First-principles data

In4GaSb5 in R3m, #160 | r²SCAN (remark: doubtful) | density of states within about 0.4 eV of the Fermi level 0.029 states/eV per atom
Hf3ZrN4 in P4/mmm, #123 | r²SCAN | density of states within about 0.4 eV of the Fermi level 0.307 states/eV per atom
BaEuTi2O6 in P4/mmm, N substituting for O (site 1 of 2), 8.33% N | PBEsol | density of states within about 0.4 eV of the Fermi level 0.319 states/eV per atom | spin polarisation near the Fermi level 99.22 % | net spin moment of the cell 13 μB | largest spin moment on one atom 6.310 μB
MgAl3B8 in P6/mmm, C substituting for B (site 2 of 2), 12.5% C | LDA (VWN) | density of states within about 0.4 eV of the Fermi level 0.144 states/eV per atom
RuIr3O8 in C2/m, #12 | PBEsol | density of states within about 0.4 eV of the Fermi level 0.477 states/eV per atom
TiTaNbC3 in P3m1, #156, neutral interstitial nitrogen atom (N_i), cell size N_atoms = 24 | PBE | density of states within about 0.4 eV of the Fermi level 0.309 states/eV per atom
L12 LuGa3, tantalum replacing lutetium (Ta_Lu), doped with 25% tantalum | PW91 (remark: doubtful: the k-mesh, or the interpolation on it, may be too coarse) | density of states within about 0.4 eV of the Fermi level 0.335 states/eV per atom
InAl3N3P in Cm, #8 | r²SCAN | density of states within about 0.4 eV of the Fermi level 0.066 states/eV per atom